{"compound": "zinc-blende gallium(III) arsenide", "space_group": "F-43m, No. 216", "system": "complex of an interstitial H atom and antisite As on the Ga sublattice, charge +1, atom: Ga with 4 As at 2.44 to 2.50 Å, 4.0 Å from the defect", "method": "r2SCAN ΔSCF", "remark": "such values missed their lab check, which had only other elements; one k-point can split like atoms by about 0.3 eV", "change in gallium 2p binding energy from its perfect-crystal value [eV]": 0.29, "initial-state Ga 2p binding-energy shift with respect to the pristine crystal [eV]": 0.30, "final-state term of the Ga 2p CLS (referenced to the defect-free bulk) [eV]": -0.01}
{"compound": "amorphous InGaZnO4 cooled from the melt at 3 K/ps", "system": "Ga atom (with a share of the trapped electrons; neighbours O at 1.85, 2.04 and 2.09 Å; nearest metal Zn at 2.61 Å; 1.56 Å from the defect) at an O vacancy holding one H (charge -1; as H on metal; the missing O was bonded to 2 Ga and 1 Zn; nearest metals Ga at 1.6 Å, Zn at 1.7 Å, Ga at 2.1 Å, Ga at 3.1 Å and Zn at 3.5 Å)", "method": "HSE06 ΔSCF on r2SCAN geometries", "remark": "not checked against measurements; a learned potential made the glass; it may ionize in a larger cell; metals trap two of the electrons, and in HSE06 such forms are almost never as stable as charge +1; without the cell's charged background, about 0.2 eV higher per unit of positive charge", "core-electron binding energy shift ΔCEBE of Ga 2p from the Ga mean in the defect-free film [eV]": -0.60}
{"compound": "amorphous Ga2O3", "system": "Ga atom (with a share of the trapped electrons; neighbours O at 1.91, 1.93 and 1.95 Å; nearest metal Ga at 2.45 Å; 1.14 Å from the defect) at an O vacancy holding one H (charge -1; as H on metal; the missing O was bonded to 3 Ga; nearest metals Ga at 1.1 Å, Ga at 1.6 Å, Ga at 2.5 Å, Ga at 3.1 Å and Ga at 3.4 Å)", "method": "r2SCAN ΔSCF", "remark": "not checked against measurements; a learned potential made the glass; metals trap two of the electrons, and in HSE06 such forms are almost never as stable as charge +1; without the cell's charged background, about 0.2 eV higher per unit of positive charge", "core-electron binding energy shift ΔCEBE of Ga 2p from the Ga mean in the defect-free film [eV]": -0.08}
{"compound": "amorphous indium gallium zinc oxide with an atomic ratio of In:Ga:Zn = 1:2:1", "system": "metal with a share of the trapped electrons at an O vacancy holding one H (charge -1; with two electrons trapped on metals)", "method": "HSE06 ΔSCF on r2SCAN geometries", "remark": "not checked against measurements; a learned potential made the glass; without the cell's charged background, about 0.2 eV higher per unit of positive charge; some sites may ionize in a larger cell; some sites aren't minima in HSE06; some sites include a lasting rearrangement of the glass; most sites are probably less stable than at charge +1", "mean Ga 2p core-level binding-energy shift over 8 Ga sites (relative to the Ga mean in the defect-free film) [eV]": -0.70, "Ga 2p binding energy minus its mean value in the defect-free film (minimum over 8 Ga sites) [eV]": -1.12, "ΔBE(Ga 2p) relative to the Ga mean in the defect-free film (max of 8 Ga sites) [eV]": -0.35, "mean In 3d core-level binding-energy shift over 11 In sites (relative to the In mean in the defect-free film) [eV]": -0.57, "In 3d binding energy minus its mean value in the defect-free film (minimum over 11 In sites) [eV]": -0.93, "ΔBE(In 3d) relative to the In mean in the defect-free film (max of 11 In sites) [eV]": -0.30}
{"compound": "amorphous indium gallium zinc oxide with an atomic ratio of In:Ga:Zn = 1:3:2", "system": "Ga atom (neighbours O at 1.84, 1.89, 2.03 and 2.13 Å; H at 1.62 Å; nearest metal Zn at 2.83 Å; 1.62 Å from the defect) at an O vacancy holding one H (charge +1; as H on metal; the missing O was bonded to 3 Ga and 1 Zn; nearest metals Ga at 1.8 Å, Ga at 2.2 Å, Ga at 2.3 Å, Zn at 2.3 Å and Ga at 2.9 Å)", "method": "HSE06 ΔSCF on r2SCAN geometries", "remark": "not checked against measurements; a learned potential made the glass; without the cell's charged background, about 0.2 eV higher per unit of positive charge", "core-electron binding energy shift ΔCEBE of Ga 2p from the Ga mean in the defect-free film [eV]": 0.12}
{"compound": "amorphous In-Ga oxide (In:Ga = 3:1)", "system": "Ga atom (neighbours O at 1.85, 1.85 and 1.89 Å; H at 1.65 Å; nearest metal In at 3.33 Å; 1.65 Å from the defect) at an O vacancy holding one H (charge -1; as H on metal; the missing O was bonded to 2 In and 1 Ga; nearest metals In at 2.0 Å, In at 2.0 Å, In at 3.4 Å, In at 3.4 Å and In at 3.5 Å)", "method": "LAK ΔSCF on r2SCAN geometries", "remark": "not checked against measurements; a learned potential made the glass; metals trap two of the electrons, and in HSE06 such forms are almost never as stable as charge +1; without the cell's charged background, about 0.2 eV higher per unit of positive charge", "core-electron binding energy shift ΔCEBE of Ga 2p from the Ga mean in the defect-free film [eV]": -0.01}
{"compound": "amorphous indium gallium zinc oxide with an atomic ratio of In:Ga:Zn = 1:1:2", "system": "Ga atom (neighbours O at 1.82, 1.83 and 1.85 Å; H at 1.67 Å; nearest metal Zn at 2.97 Å; 1.67 Å from the defect) at an O vacancy holding one H (charge -1; as H on metal; the missing O was bonded to 1 Ga and 2 Zn; nearest metals Ga at 1.8 Å, Zn at 2.0 Å, Zn at 2.6 Å, Zn at 3.2 Å and Zn at 3.7 Å)", "method": "r2SCAN ΔSCF", "remark": "not checked against measurements; a learned potential made the glass; it may ionize in a larger cell; metals trap two of the electrons, and in HSE06 such forms are almost never as stable as charge +1; includes a lasting rearrangement of the glass; without the cell's charged background, about 0.2 eV higher per unit of positive charge", "core-electron binding energy shift ΔCEBE of Ga 2p from the Ga mean in the defect-free film [eV]": 0.35}
{"compound": "amorphous indium gallium zinc oxide with an atomic ratio of In:Ga:Zn = 2:2:1", "system": "Ga atom (with a share of the trapped electrons; neighbours O at 1.89, 1.90 and 1.90 Å; nearest metal In at 2.59 Å; 2.83 Å from the defect) at interstitial H (charge -1; as a hydroxyl; nearest metals Zn at 2.3 Å, Zn at 2.4 Å, Ga at 2.7 Å, Zn at 2.7 Å and Ga at 2.7 Å)", "method": "LAK ΔSCF on r2SCAN geometries", "remark": "not checked against measurements; a learned potential made the glass; the structure isn't a minimum in HSE06; metals trap two of the electrons, and in HSE06 such forms are almost never as stable as charge +1; without the cell's charged background, about 0.2 eV higher per unit of positive charge", "core-electron binding energy shift ΔCEBE of Ga 2p from the Ga mean in the defect-free film [eV]": -0.59}
{"compound": "GaN/Si3N4 heterostructure formed on the polar surfaces of GaN", "system": "Ga atom (bonded to 3 N at 1.86 to 1.88 Å; 0.0 Å from the defect's centre; 1.1 Å into the GaN from the interface at the Ga face (0001) of GaN) at a Ga dangling bond (backed by three N) (charge +1; 1.1 Å into the GaN from the interface at the Ga face (0001) of GaN) in a stack", "method": "HSE06 ΔSCF", "remark": "atoms' shifts narrowly missed their lab check; one small model of the interface", "Ga 2p core-level shift relative to the same atom in the defect-free structure [eV]": 1.41}
{"compound": "a-Al2O3 on a-In3GaZn2O8", "system": "Ga atom (bonded to 3 O at 1.83 to 1.86 Å and 1 In at 2.71 Å; 1.8 Å from the defect's centre; 1.1 Å into the amorphous In3GaZn2O8 from the interface) at an O vacancy (charge 0; 0.1 Å into the amorphous In3GaZn2O8 from the interface) in a stack", "method": "r2SCAN ΔSCF on HSE06 geometries", "remark": "atoms' shifts narrowly missed their lab check; one small model of the interface; not converged with the cell's size", "gallium 2p binding energy minus its average over the interior of the amorphous In3GaZn2O8 lacking the defect [eV]": -0.64}
{"compound": "amorphous Ga-Zn mixed oxide with a molar Ga-to-Zn ratio of 5:1", "system": "Ga atom (with a share of the trapped electrons; neighbours O at 1.86, 1.88 and 1.98 Å; nearest metal Ga at 2.38 Å; 1.7 Å from the defect) at an O vacancy holding one H (charge -1; as H on metal; the missing O was bonded to 2 Ga and 2 Zn; nearest metals Ga at 1.4 Å, Ga at 1.7 Å, Ga at 2.1 Å, Ga at 3.0 Å and Ga at 3.6 Å)", "method": "HSE06 ΔSCF on r2SCAN geometries", "remark": "not checked against measurements; a learned potential made the glass; metals trap two of the electrons, and in HSE06 such forms are almost never as stable as charge +1; without the cell's charged background, about 0.2 eV higher per unit of positive charge", "core-electron binding energy shift ΔCEBE of Ga 2p from the Ga mean in the defect-free film [eV]": -0.54}
{"compound": "amorphous Ga-Zn mixed oxide with a molar Ga-to-Zn ratio of 1:2", "system": "Ga atom (with a share of the trapped electrons; neighbours O at 1.82, 1.89 and 1.89 Å; nearest metal Ga at 2.52 Å; 1.57 Å from the defect) at an O vacancy (charge 0; the missing O was bonded to 2 Ga and 1 Zn; nearest metals Ga at 1.5 Å, Ga at 1.6 Å, Zn at 2.0 Å, Zn at 2.7 Å and Zn at 3.6 Å)", "method": "LAK ΔSCF on r2SCAN geometries", "remark": "not checked against measurements; a learned potential made the glass", "core-electron binding energy shift ΔCEBE of Ga 2p from the Ga mean in the defect-free film [eV]": -0.34}
{"compound": "amorphous indium gallium zinc oxide with an atomic ratio of In:Ga:Zn = 3:1:1", "system": "Ga atom (with a share of the trapped electrons; neighbours O at 1.87, 1.91 and 1.92 Å; nearest metal In at 2.66 Å; 1.61 Å from the defect) at an O vacancy (charge 0; the missing O was bonded to 3 In and 1 Ga; nearest metals Ga at 1.6 Å, In at 1.8 Å, In at 2.4 Å, In at 2.7 Å and In at 3.4 Å)", "method": "LAK ΔSCF on r2SCAN geometries", "remark": "not checked against measurements; a learned potential made the glass", "core-electron binding energy shift ΔCEBE of Ga 2p from the Ga mean in the defect-free film [eV]": -0.29}
{"compound": "amorphous In-Ga mixed oxide with a molar In-to-Ga ratio of 1:5", "system": "nearest metal to an H on metal at interstitial H (charge -1)", "method": "LAK ΔSCF on r2SCAN geometries", "remark": "not checked against measurements; a learned potential made the glass; without the cell's charged background, about 0.2 eV higher per unit of positive charge; some sites include a lasting rearrangement of the glass; most sites probably have a lower form", "mean Ga 2p core-level binding-energy shift over 8 Ga sites (relative to the Ga mean in the defect-free film) [eV]": -0.50, "Ga 2p binding energy minus its mean value in the defect-free film (minimum over 8 Ga sites) [eV]": -0.65, "ΔBE(Ga 2p) relative to the Ga mean in the defect-free film (max of 8 Ga sites) [eV]": -0.28}
{"compound": "amorphous indium gallium zinc oxide with an atomic ratio of In:Ga:Zn = 1:4:1", "system": "Ga atom (neighbours O at 1.82, 1.87, 1.88 and 1.88 Å; nearest metal Ga at 2.87 Å; 3.72 Å from the defect) at interstitial H (charge +1; as a hydroxyl; nearest metals In at 2.5 Å, In at 2.7 Å, Ga at 3.0 Å, In at 3.2 Å and In at 3.3 Å)", "method": "LAK ΔSCF on r2SCAN geometries", "remark": "not checked against measurements; a learned potential made the glass; without the cell's charged background, about 0.2 eV higher per unit of positive charge", "core-electron binding energy shift ΔCEBE of Ga 2p from the Ga mean in the defect-free film [eV]": 0.34}
{"compound": "amorphous HfO2 on amorphous InGa3Zn2O8", "system": "Ga atom (bonded to 5 O at 1.83 to 2.11 Å; 2.2 Å from the defect's centre; 2.5 Å into the amorphous InGa3Zn2O8 from the interface) at an O vacancy (charge +2; 2.5 Å into the amorphous InGa3Zn2O8 from the interface) in a stack", "method": "HSE06 ΔSCF", "remark": "atoms' shifts narrowly missed their lab check; one small model of the interface; includes a wider rearrangement of the stack", "gallium 2p binding energy minus its average over the interior of the amorphous InGa3Zn2O8 lacking the defect [eV]": 0.22}
{"compound": "a-SiO2 on a-InGaZnO4", "system": "Ga atom (bonded to 3 O at 1.79 to 1.85 Å and 1 F at 1.90 Å; bonded to the added F; 2.7 Å into the amorphous InGaZnO4 from the interface) at an O vacancy with added F (charge +1; 1.3 Å into the amorphous InGaZnO4 from the interface) in a stack", "method": "r2SCAN ΔSCF on HSE06 geometries", "remark": "atoms' shifts narrowly missed their lab check; one small model of the interface; includes a wider rearrangement of the stack", "Ga 2p core-level shift relative to the same atom in the defect-free structure [eV]": 0.73}
{"compound": "zinc-blende gallium(III) phosphide", "system": "O substituting for P, charge +1, atom: Ga with 1 O at 2.02 Å and 3 P at 2.36 to 2.40 Å, 2.0 Å from the defect", "method": "HSE06 ΔSCF on r2SCAN geometries", "remark": "such values missed their lab check, which had only other elements", "change in gallium 2p binding energy from its perfect-crystal value [eV]": 0.71}
{"compound": "wurtzite ZnO", "space_group": "P63mc", "system": "Ga on Zn's site next to N on O's site, charge 0, atom: Ga with 1 N at 1.84 Å and 3 O at 1.90 to 1.91 Å, part of the defect", "method": "HSE06 ΔSCF on r2SCAN geometries", "remark": "such values missed their lab check, which had only other elements", "Ga 2p XPS chemical shift vs. Ga on the Zn site (q = +1) [eV]": -1.15}
{"compound": "amorphous In-Ga-Zn oxide (In:Ga:Zn = 5:1:6)", "system": "Ga atom (with a share of the trapped electrons; neighbours O at 1.92, 1.93 and 1.94 Å; nearest metal Zn at 2.46 Å; 1.74 Å from the defect) at an O vacancy (charge 0; the missing O was bonded to 1 In, 1 Ga and 1 Zn; nearest metals Zn at 1.5 Å, Ga at 1.7 Å, In at 2.7 Å, Zn at 3.2 Å and Zn at 3.4 Å)", "method": "LAK ΔSCF on r2SCAN geometries", "remark": "not checked against measurements; a learned potential made the glass; it may ionize in a larger cell", "core-electron binding energy shift ΔCEBE of Ga 2p from the Ga mean in the defect-free film [eV]": -0.97}